Simulation summary

r2SCAN+rVV10 gives an α-In2Se3-type monolayer of AlInSeTe2 (Te-Al-Se-In-Te from the bottom) (the polar form is the one with its fourfold metal below, in the reversed form with its fourfold metal above, on the polar form's lattice) (remark: not checked against measurements) an Ev relative to the top-surface vacuum level (maximum at k = 0.14 × ΓM from Γ) of -4.969 eV and an EC(M) − E_vac,top of -3.406 eV.
rev-vdW-DF2 predicts that a bilayer of H-WSTe (S-W-Te from the bottom) in AbA CbC stacking (anion positions in capital letters, lowest atomic plane first) (remark: not checked against measurements) has an E_VBM − E_vac (top side) of -3.418 eV and an energy of the conduction band bottom with the top-side vacuum level set to zero of -3.264 eV.
rev-vdW-DF2 predicts that a parallel bilayer of Sb2Te3 in AbCaB AbCaB stacking (anion positions in capital letters, lowest atomic plane first) (remark: not checked against measurements) has an E_VBM − E_vac (top side) of -4.945 eV and an energy of the conduction band bottom with the top-side vacuum level set to zero of -4.483 eV.
rev-vdW-DF2 with spin-orbit coupling gives a bilayer of GaSe-type GaInTe2 (Te-Ga-In-Te from the bottom) on GaSe-type GaInTe2 (Te-In-Ga-Te from the bottom) in AbbA BccB stacking (anion positions in capital letters, lowest atomic plane first) (remark: not checked against measurements) an E_VBM relative to the top-surface vacuum level, at k = Γ + 0.12(K − Γ) of -5.102 eV, a wavefunction weight on layer 1 from the bottom at the valence band edge Ev of 42 %, a wavefunction weight on layer 2 from the bottom at the valence band edge Ev of 58 %, a Γ-point CB edge position vs. top vacuum level of -4.423 eV, a proportion of the conduction-band-edge state localised in layer 1 from the bottom of 48 % and a proportion of the conduction-band-edge state localised in layer 2 from the bottom of 52 %.
DFT (LDA) predicts that an untwisted (0°) bilayer of MgBr2 atop ZrSe2 with the stacking sequence AbC AbC (atomic planes listed from the bottom, A/B/C for anions, layers strained to share one in-plane unit cell) (remark: not checked against measurements) has an E_VBM − E_vac (top side) of -5.546 eV and an energy of the conduction band bottom with the top-side vacuum level set to zero of -5.238 eV.
HSE06 on r2SCAN+rVV10 geometries gives a 6-layer stack of BN in Ab Bc Ca Bc Ca Bc stacking (anion positions in capital letters, lowest atomic plane first) (remark: not checked against measurements) an Ev(K) vs. top-surface vacuum level of -6.507 eV, a wavefunction weight on layer 1 from the bottom at the valence band edge Ev of 100 %, a wavefunction weight on layer 2 from the bottom at the valence band edge Ev of 0.00 %, a wavefunction weight on layer 3 from the bottom at the valence band edge Ev of 0.00 %, a wavefunction weight on layer 4 from the bottom at the valence band edge Ev of 0.00 % and a wavefunction weight on layer 5 from the bottom at the valence band edge Ev of 0.00 %.
optB86b-vdW gives a bilayer of ZrSSe (S-Zr-Se from the bottom) in AbC AbC stacking (sites lettered from the bottom, anions in capitals) (remark: not checked against measurements) an E_VBM − E_vac (top side) of -5.953 eV and an energy of the conduction band bottom with the top-side vacuum level set to zero of -5.392 eV.
rev-vdW-DF2 gives a 5-layer stack of H-MoTe2 in AbA CaC BcB CaC AbA stacking (anion positions in capital letters, lowest atomic plane first) (remark: not checked against measurements) an E_VBM − E_vac (top side) of -5.056 eV and an energy of the conduction band bottom with the top-side vacuum level set to zero of -4.241 eV.
PBEsol with spin-orbit coupling gives 1L AgScP2S6 (CuInP2S6 prototype) (relaxed from a polar start, dipole pointing up) (remark: not checked against measurements; it has no polar well) a valence band maximum relative to the vacuum above (at M) of -6.059 eV and a conduction band minimum at K relative to the top vacuum level of -4.186 eV.
DFT (r2SCAN) predicts that a GaInSe2Te monolayer of the α-In2Se3 structure type, stacked Se-Ga-Te-In-Se upward from the bottom (polar form: fourfold metal down, structure: reversed, fourfold metal up, lattice of the polar form) (remark: not checked against measurements) has an E_VBM − E_vac (top side) of -4.791 eV and an energy of the conduction band bottom with the top-side vacuum level set to zero of -4.331 eV.
DFT (LDA) predicts that bilayer GaSe (parallel, AbbA BccB stacking) (compressive normal stress of 1 GPa across the layers, letters run bottom to top, capital letters denote anions) (remark: not checked against measurements) has an E_VBM − E_vac (top side) of -5.541 eV and an energy of the conduction band bottom with the top-side vacuum level set to zero of -4.049 eV.
rev-vdW-DF2 gives a bilayer of PtSSe (S-Pt-Se from the bottom) on GaS in AbbA BcA stacking (sites lettered from the bottom, anions in capitals, strained to a common lattice) (remark: not checked against measurements) an E_VBM − E_vac (top side) of -5.427 eV and an energy of the conduction band bottom with the top-side vacuum level set to zero of -4.281 eV.
rev-vdW-DF2 with spin-orbit coupling predicts that a bilayer of PtSSe (S-Pt-Se from the bottom) on PtSe2 in AbC AbC stacking (sites lettered from the bottom, anions in capitals, strained to a common lattice) (remark: not checked against measurements) has an E_VBM relative to the top-surface vacuum level, at k = Γ + 0.21(K − Γ) of -4.782 eV, a wavefunction weight on layer 1 from the bottom at the valence band edge Ev of 64 %, a wavefunction weight on layer 2 from the bottom at the valence band edge Ev of 36 %, an energy of the conduction band bottom at 0.52 of the Γ-to-M distance, measured from the vacuum level above of -4.529 eV, a proportion of the conduction-band-edge state localised in layer 1 from the bottom of 34 % and a proportion of the conduction-band-edge state localised in layer 2 from the bottom of 66 %.
HSE06 on r2SCAN+rVV10 geometries gives 1L CuAlP2Se6 (CuInP2S6 prototype) (relaxed from a polar start, dipole pointing up) (remark: not checked against measurements; another form is lower than the polar one) an Ev(K) vs. top-surface vacuum level of -5.932 eV and a Γ-point CB edge position vs. top vacuum level of -3.523 eV.
DFT (LDA) gives SnSSe (Se/Sn/S, bottom to top) atop monolayer PtSe2, AbC BaC stacking (atomic planes listed from the bottom, A/B/C for anions, layers strained to share one in-plane unit cell) (remark: not checked against measurements) an E_VBM − E_vac (top side) of -5.991 eV and an energy of the conduction band bottom with the top-side vacuum level set to zero of -5.551 eV.
DFT (r2SCAN) predicts that 1L AgAlP2S6 (CuInP2S6 prototype) (relaxed from a polar start, dipole pointing up) (remark: not checked against measurements; it has no polar well) has an E_VBM − E_vac (top side) of -6.106 eV and an energy of the conduction band bottom with the top-side vacuum level set to zero of -3.639 eV.